Ca2YLuCo4Ge4 [#12]
functional: N12
density of states within about 0.4 eV of the Fermi energy: 0.822 states/eV per atom

Ba3Zn3SbAs2H3 [#146]
functional: r²SCAN
volume per atom: 21.6 Å³/atom

rubidium sodium gold oxide (Rb2NaAuO) [#123], at the lattice parameters of K2NaAuO
functional: HSE
mean distance to the closest neighbouring atom: 2.680 Å
⟨d⟩ from the Rb site to its 2 NNs: 2.693 Å

MgCdS2 [P3m1], -3% uniaxial strain along [1-100], other dimensions held
functional: r²SCAN
remark: without LO-TO splitting
highest optical phonon frequency at Γ: 350 cm^-1

Y-Ag-In compound YAg4In [#216]
functional: GGA-PBEsol
remark: without LO-TO splitting
highest optical phonon frequency at Γ: 255 cm^-1

Ga2GeSe [#122], 8 GPa
functional: HSE
volume per atom: 21.6 Å³/atom

scandium platinum antimonide (ScPtSb) [#216], at the lattice parameters of YPtSb
functional: GGA-PBEsol
mean distance to the closest neighbouring atom: 2.827 Å
⟨d⟩ from the Sc site to its 4 NNs: 2.827 Å

half-Heusler TiPtGe [F-43m]
functional: HSE
computed direct gap E_g,dir: 2.552 eV

tantalum niobium germanide (TaNbGe) [#107]
functional: GGA-PBEsol
density of states within about 0.2 eV of the Fermi energy: 0.524 states/eV per atom
average Fermi velocity: 4.848 10⁵ m/s
shear modulus (VRH average): 93.16 GPa
modulus of elasticity (Hill average): 240.5 GPa
C11: 292.1 GPa
C12: 144.9 GPa

ZrGeO4 [I41/a]
functional: GGA-PBEsol
computed VBM–CBM gap: 3.91 eV

cesium lithium magnesium oxide (CsLiMgO2) [#12]
functional: HSE
volume per atom: 15.4 Å³/atom

HfRhPtSi [I-4m2], on the lattice of HfRhPtAl
functional: vdW-DF3-opt1
density of states within about 0.2 eV of the Fermi energy: 0.959 states/eV per atom
average Fermi velocity: 2.211 10⁵ m/s

LaScCS [#160]
functional: MS-PBEl
volume per atom: 19.4 Å³/atom

ordered CuGa0.5Al0.5TeSe [#5]
functional: HSE
computed direct gap E_g,dir: 1.545 eV
hole effective mass (harmonic mean over directions): 0.295 m₀

sodium thallium barium bromide (NaTlBa2Br6) [#146]
functional: PET-OMat-S (machine-learned potential)
K_0: 15 GPa

MgZnGe2O6 [C2/c]
functional: vdW-DF-cx
remark: doubtful: it includes the strain energy of another functional's geometry
formation energy referenced to the C2/c phases of MgGeO3 and ZnGeO3: -1.549 meV/atom

titanium gold nitride (Ti3AuN) [#221], ε_biax = +2% in the (001) plane
functional: GGA-PBEsol
lowest zone-centre optic mode frequency (negative when imaginary): 126.1 cm^-1

Ti-Cr-Mo compound Ti2CrMo3 [#166]
functional: MACE-MPA-0 (machine-learned potential)
K_0: 188 GPa

LuScGe2O7 [#5]
functional: HSE06+BSE
RI at 589 nm (incl. excitons): 1.961

Cd2Hg3STe4 [Cm], -2.4% uniaxial strain along [010], other dimensions held
functional: PET-MAD-S 1.6+D3(BJ) (machine-learned potential)
lowest zone-centre optic mode frequency (negative when imaginary): 18.77 cm^-1

yttrium palladium germanide (YPd2Ge2) [#139]
functional: HSE
volume per atom: 18.2 Å³/atom

ScHfSnN [P63mc]
functional: optB88-vdW
remark: doubtful: it includes the strain energy of another functional's geometry
formation energy from the elements: -1.31 eV atom⁻¹

barium cadmium bismuth bromide (BaCdBiBr) [#166]
functional: r²SCAN
volume per atom: 36.3 Å³/atom

Ti2Rh [I4/mmm], -1.2% biaxial strain in the (001) plane
functional: r²SCAN
average Fermi velocity: 4.557 10⁵ m/s
energy relative to the unstrained structure: 4.237 meV/atom
mean in-plane stress (negative in compression): -3.694 GPa